With HSE06 on r2SCAN geometries, we obtain for a Zn atom (bonded to 4 O at 1.90 to 2.06 Å) in low-density a-InGaZnO4 model with ρ = 5.24 g·cm⁻³ (quenched sample no. 2, free of defects) (remark: such values missed their lab check; a learned potential made the glass) a ⁶⁷Zn NMR quadrupolar coupling parameter C_Q of -21.0 MHz. With r2SCAN+rVV10, we obtain for an N atom (bonded to H and 2 C) of intact adsorbed imidazole on dried amorphous SiO2, with strained, exposed Si and 1.4 free OH per nm² (coverage 0.69 per nm²) (remark: one small patch, and a learned potential made the glass; the surface is metastable, as it has a lower form) a nitrogen–hydrogen bond length of 1.01 Å, a distance from N to its nearest bonded C neighbour of 1.34 Å, a distance from N to its farthest bonded C neighbor of 1.38 Å and a height above the topmost non-hydrogen atom of the adsorbate-free surface of 1.8 Å. With DFT-r2SCAN, we obtain for a free-standing (111) slab, 0.46 nm thick, of Mo3Si (space group Pm-3n) (7 atomic layers, symmetric Si termination) (remark: this method missed its lab check on elements' work functions) an electron work function of 4.14 eV. With rev-vdW-DF2//r2SCAN+rVV10, we obtain for Si(nPr)Cl3 adsorbed on Si0.5Ge0.5(100)-(2×1), with one H on each dimer atom (molecular adsorption, coverage 0.82 nm⁻²) (remark: not checked against measurements; one random arrangement of the alloy) a binding energy to the surface (negative if bound) of -0.41 eV. Calculations on the transition state for the gas-phase abstraction reaction IrCl3 + H → IrCl2 + HCl (quartet path) with ωB97X-D3(BJ) yield an imaginary-mode wavenumber (magnitude) of 735 cm-1, a r_Ir–H (extra reactant–reactant bond) of 1.63 Å, an Ir-H Mayer bond order (extra bond between the reactants) of 0.63, a total Hirshfeld charge of the reactant 1 fragment of -0.08 e and a sum of atomic spin populations over the first reactant of 3.01. With LAK + Boltzmann transport, we obtain for C54 TiSi2(001) with one adsorbed Ti atom per cell (157 Å² surface cell, with a the shortest axis and c the longest) (remark: the same calculation in r2SCAN missed its lab check on pure metals; the bare face reconstructs in this cell; includes a change of the whole surface's reconstruction) a degree of diffuse electron scattering, 1 - p (0 when purely specular) of 0.767, a resistivity increase due to surface scattering times film thickness, per surface, for thick films, averaged over the direction of current flow of 12.56 μΩ cm nm, a resistivity increase due to surface scattering times film thickness, per surface, for thick films carrying current along [100] of 13.71 μΩ cm nm, a resistivity increase due to surface scattering times film thickness, per surface, for thick films carrying current along [010] of 11.38 μΩ cm nm, a diffuse scattering cross-section per defect, σ_diff of 79.0 Å² and a resistivity-thickness product increment from surface defects, per unit areal density (1 nm⁻²), referenced to the clean surface of 12.94 μΩ cm nm. Calculations on the product complex for the gas-phase ligand-exchange reaction Al(C2H5)3 + Si2H6 → AlH(C2H5)2 + CH3CH2SiH2SiH3 (multiplicity = 1) with ωB97X-D3(BJ) yield a distance between the Al and C atoms whose bond is broken in the reaction of 4.11 Å, an Al–C Mayer BO (bond cleaved in the reaction) of 0.00, a distance between the Si and H atoms whose bond is broken in the reaction of 3.27 Å, a Si–H Mayer BO (bond cleaved in the reaction) of 0.00, a r_Al–H (bond formed during the reaction) of 1.60 Å and a Mayer bond order (MBO) of the Al–H bond created during the reaction of 0.93. With HSE06 on r2SCAN geometries, we obtain for carbon interstitial at the 90-degree Si-core basal-plane Shockley partial in SiC (space group P6_3mc) (4H polytype, Burgers vector 1/3⟨1-100⟩, line along ⟨11-20⟩, glide plane (0001), core structure: glide set, with the double-period reconstruction, one defect per 12.3 Å of line) (remark: the same calculation in r2SCAN missed its lab check in Si; the core shifts or is rebuilt, so it depends on the defects' spacing) an Eb to the dislocation (q = 0, Eb > 0 attractive) of 3.73 eV, an Eb to the dislocation (q = +2, Eb > 0 attractive) of 3.65 eV, an Eb to the dislocation (q = +1, Eb > 0 attractive) of 3.75 eV, an Eb to the dislocation (q = -1, Eb > 0 attractive) of 4.04 eV and an Eb to the dislocation (q = -2, Eb > 0 attractive) of 4.14 eV.